Calculated properties

PdPtSn2 (Pmn2_1, #31); r²SCAN; mean distance from Pt to its 10 nearest neighbours: 2.910 Å